Calculated properties

wurtzite aluminum nitride, Mg incorporated on the Al sublattice complexed with C incorporated on the N sublattice (Mg$_{\mathrm{Al}}$–C$_{\mathrm{N}}$), charge 0, spin 1, about Cs symmetry, nucleus: N with 4 Al at 1.89 to 1.90 Å, 2.94 Å from the atom with the most spin by DFT-HSE06 (remark: the ground state is unsure) => principal ¹⁴N hyperfine value (smallest in size) 1.16 MHz, principal ¹⁴N hyperfine value (middle in size) 1.18 MHz, principal ¹⁴N hyperfine value (largest in size) 4.81 MHz, core-polarization part of the isotropic ¹⁴N hyperfine coupling -1.06 MHz
zinc-blende boron nitride, missing B atom complexed with C incorporated on the N sublattice (V$_{\mathrm{B}}$–C$_{\mathrm{N}}$), charge -1, spin 1/2, about Cs symmetry, nucleus: N with 3 B at 1.50 to 1.52 Å, with the most spin, mean of 2 alike by DFT-HSE06 => principal ¹⁴N hyperfine value (smallest in size) 22.6 MHz, principal ¹⁴N hyperfine value (middle in size) 23.0 MHz, principal ¹⁴N hyperfine value (largest in size) 94.0 MHz, core-polarization part of the isotropic ¹⁴N hyperfine coupling -23.4 MHz
α-gallium nitride, Rh incorporated on the Ga sublattice (Rh$_{\mathrm{Ga}}$), charge -1, spin 3/2, about C3v symmetry, nucleus: N with 3 Ga at 1.90 Å and 1 Rh at 2.13 Å, 2.13 Å from the atom with the most spin, mean of 4 alike by DFT-HSE06 => principal ¹⁴N hyperfine value (smallest in size) 6.21 MHz, principal ¹⁴N hyperfine value (middle in size) 6.42 MHz, principal ¹⁴N hyperfine value (largest in size) 11.5 MHz, core-polarization part of the isotropic ¹⁴N hyperfine coupling -2.34 MHz